compound  symmetry  theory  result
PdAgAuBi  F-43m  r2SCAN meta-GGA  n(Pd 4d) per atom summed over filled states 9.5; EF-referenced center of mass of the occupied Pd 4d partial DOS -2.58 eV; n(Ag 4d) per atom summed over filled states 9.9; EF-referenced center of mass of the occupied Ag 4d partial DOS -4.74 eV; n(Au 5d) per atom summed over filled states 9.7; EF-referenced center of mass of the occupied Au 5d partial DOS -4.79 eV
NbMoPd4  Pmmm  r2SCAN meta-GGA  n(Nb 4d) per atom summed over filled states 4.1; EF-referenced center of mass of the occupied Nb 4d partial DOS -2.62 eV; n(Mo 4d) per atom summed over filled states 5.1; EF-referenced center of mass of the occupied Mo 4d partial DOS -2.63 eV; n(Pd 4d) per atom summed over filled states 9.2; EF-referenced center of mass of the occupied Pd 4d partial DOS -3.53 eV
La2Mg4PdCu  Amm2  r2SCAN meta-GGA  n(Cu 3d) per atom summed over filled states 9.8; EF-referenced center of mass of the occupied Cu 3d partial DOS -3.25 eV
CsLaP4O12  P21  r2SCAN meta-GGA  n(P 3p) per atom summed over filled states 1.1; occupied P 3p band center relative to the valence band maximum -5.41 eV; n(O 2p) per atom summed over filled states 5.0; occupied O 2p band center relative to the valence band maximum -2.60 eV
La2Zn3Sn6  Cmcm  r2SCAN meta-GGA  n(Sn 5s) per atom summed over filled states 1.5; EF-referenced center of mass of the occupied Sn 5s partial DOS -7.57 eV; n(Sn 5p) per atom summed over filled states 2.9; EF-referenced center of mass of the occupied Sn 5p partial DOS -2.90 eV
YTaGa  P4/nmm  r2SCAN meta-GGA  n(Ga 4p) per atom summed over filled states 2.6; EF-referenced center of mass of the occupied Ga 4p partial DOS -1.87 eV
ScFe4B2  Cmmm  r2SCAN meta-GGA  n(Sc 3d) per atom summed over filled states 1.9; EF-referenced center of mass of the occupied Sc 3d partial DOS -2.72 eV; n(Fe 3d) per atom summed over filled states 6.7; EF-referenced center of mass of the occupied Fe 3d partial DOS -2.58 eV; n(B 2p) per atom summed over filled states 2.7; EF-referenced center of mass of the occupied B 2p partial DOS -3.63 eV
Sc4NiPt5  C2/m  r2SCAN meta-GGA  n(Sc 3d) per atom summed over filled states 1.8; EF-referenced center of mass of the occupied Sc 3d partial DOS -2.76 eV; n(Ni 3d) per atom summed over filled states 8.9; EF-referenced center of mass of the occupied Ni 3d partial DOS -1.50 eV; n(Pt 5d) per atom summed over filled states 9.0; EF-referenced center of mass of the occupied Pt 5d partial DOS -3.62 eV
C8H20AlNO  P-1  r2SCAN+rVV10  n(N 2p) per atom summed over filled states 3.2; occupied N 2p band center relative to the valence band maximum -4.06 eV; n(H 1s) per atom summed over filled states 0.7; occupied H 1s band center relative to the valence band maximum -4.90 eV; n(Al 3p) per atom summed over filled states 1.0; occupied Al 3p band center relative to the valence band maximum -4.14 eV
Rb3Ba2USe6  C2/m  r2SCAN+rVV10  n(Rb 4p) per atom summed over filled states 6.0; occupied Rb 4p band center relative to the valence band maximum -10.40 eV; n(Ba 5p) per atom summed over filled states 6.0; occupied Ba 5p band center relative to the valence band maximum -12.05 eV; n(U 6d) per atom summed over filled states 2.6; n(U 5f) per atom summed over filled states 2.8
Sr3IrO6  R-3  r2SCAN meta-GGA  n(Ir 5d) per atom summed over filled states 6.0; occupied Ir 5d band center relative to the valence band maximum -4.89 eV; n(O 2p) per atom summed over filled states 5.1; occupied O 2p band center relative to the valence band maximum -2.38 eV
Ce6Ru2Hg  C2/m  r2SCAN meta-GGA  n(Hg 5d) per atom summed over filled states 9.8; EF-referenced center of mass of the occupied Hg 5d partial DOS -7.54 eV
Cs4OBr2  I4/mmm  r2SCAN+rVV10  n(Cs 5p) per atom summed over filled states 6.0; occupied Cs 5p band center relative to the valence band maximum -9.57 eV; n(O 2p) per atom summed over filled states 5.5; occupied O 2p band center relative to the valence band maximum -0.73 eV; n(Br 4p) per atom summed over filled states 5.8; occupied Br 4p band center relative to the valence band maximum -3.97 eV
CrTa2O6  P-1  r2SCAN+U  n(Cr 3d) per atom summed over filled states 4.3; occupied Cr 3d band center relative to the valence band maximum -2.72 eV; n(Ta 5d) per atom summed over filled states 2.3; occupied Ta 5d band center relative to the valence band maximum -7.05 eV; n(O 2p) per atom summed over filled states 4.9; occupied O 2p band center relative to the valence band maximum -5.84 eV
Mg2InNbN4  Pmn21  r2SCAN meta-GGA  n(N 2p) per atom summed over filled states 4.4; occupied N 2p band center relative to the valence band maximum -1.58 eV
Co21B6Sb2  Fm-3m  r2SCAN meta-GGA  n(Co 3d) per atom summed over filled states 7.8; EF-referenced center of mass of the occupied Co 3d partial DOS -2.46 eV; n(B 2p) per atom summed over filled states 2.9; EF-referenced center of mass of the occupied B 2p partial DOS -4.56 eV; n(Sb 5s) per atom summed over filled states 1.5; EF-referenced center of mass of the occupied Sb 5s partial DOS -11.04 eV